DFT results

Compound & System & Method & Remark & Result \\
\hline
Si(100)-(2×1), with one OH and one H on each dimer, and every OH on the same side of the row & reaction O-H* + O-Hf(NEtMe)3* → (O)2Hf(NEtMe)2* + HNEtMe (later ligand exchange; following O-H* + Hf(NEtMe)4 → O-Hf(NEtMe)3* + HNEtMe; the grafted Hf is bonded to one O of the surface), 1.18 nm² cell & r2SCAN+rVV10 & - & zero-point energy correction to the activation energy -0.03 eV \\
(101) surface of α-cristobalite SiO$_2$ with a single-silanol density of 4.9 nm⁻² & etch step (*CH2)2(*O)SiF + HCl(g) → (*CH2)2SiClF + *OH (HCl breaking the Si-O back bond; CH2 in place of two of the site's O neighbours), cell area 1.63 nm² & r2SCAN+rVV10 & the saddle covers only a later part of the step; the saddle covers only part of the step & change in zero-point energy from the adsorbed reactant to the transition state 0.08 eV; zero-point energy correction to the TS energy with respect to the isolated reactants 0.14 eV \\